With PET-OMat-S (machine-learned potential), we obtain for Sc6NiZn5 [Immm] a formation energy of -0.4 eV per atom. Calculations on orthorhombic AgTiSnS4 (silver titanium tin sulfide) [Imma] (uniaxial strain ε = +2% along [001]) with r2SCAN meta-GGA yield a volume of 21 Å³ per atom. With r2SCAN+D3(BJ), we obtain for triclinic C8H6O4 [P-1] (at 4 gigapascals) a calculated smallest direct gap of 2.751 eV. With DFT (PBEsol), we obtain for tetragonal Cu4MnTe4 (copper manganese telluride) [I-42m] an elastic constant C13 of 52.33 GPa, an elastic constant C33 of 90.74 GPa, an elastic constant C44 of 26.50 GPa, a largest spin moment on one atom of 3.516 μB, a Poisson's ratio (Hill average) of 0.344 and a longitudinal speed of sound in a polycrystal of 3.672 km/s. Calculations on trigonal Cd3Zn3SSe5 [P3m1] with DFT (PBEsol) yield a hole mass (harmonic mean over directions) of 0.243 m_e, a shear modulus (Hill average) of 19.56 GPa, a Young's modulus (Hill average) of 52.71 GPa, an elastic constant C11 of 81.52 GPa and an elastic constant C12 of 44.62 GPa. With r2SCAN+rVV10, we obtain for monoclinic Sn2MgO3 (tin magnesium oxide) [P21/m] a calculated smallest direct gap of 1.174 eV. With DFT (PBEsol), we obtain for monoclinic Sc3GaAl2N6 (scandium gallium aluminum nitride) [Cm] (uniaxial strain ε = -0.8% along [001]) a volume of 12 Å³ per atom. With rVV10, we obtain for triclinic C20H10N2 [P-1] a lowest optical phonon at the zone centre (negative if imaginary) of 37.27 cm⁻¹. With rVV10, we obtain for monoclinic C18H8N4O2 [C2/m] (at 1.5 gigapascals) a calculated smallest direct gap of 1.373 eV. With PBEsol+DMFT, we obtain for rhombohedral TlCrF6 (thallium chromium fluoride) [R-3] ((0001) plane strained biaxially by -0.75%) a largest lasting moment of a d shell in the paramagnet of 2.927 μB and a largest instantaneous moment of a d shell of 3.018 μB. With LAK, we obtain for monoclinic Ga2SeSTe [Cc] a volume of 29 Å³ per atom. With DFT (PBEsol), we obtain for CaScPd2As2 [P-3m1] a density of 6.666 g/cm³, a mean distance to the nearest neighbour of 2.663 Å, a lattice constant a of 4.325 Å, a lattice constant c of 6.885 Å and a mean distance from the Sc site to its 12 nearest neighbours of 2.881 Å. With SevenNet-l3i5 (machine-learned potential), we obtain for cubic SnTe2 (tin telluride) [Fd-3m] a volume of 35 Å³ per atom. Calculations on hexagonal KZrCl3 (potassium zirconium chloride) [P63/mmc] with TM yield a formation energy of -1.8 eV per atom. Calculations on orthorhombic Mn2Nb2Cr3Ru intermetallic [Pmmm] with MACE-MPA-0 (machine-learned potential) yield a lowest optical phonon at the zone centre (negative if imaginary) of 112.7 cm⁻¹. With rVV10, we obtain for C2H4Sb4 [Cc] a volume of 20 Å³ per atom.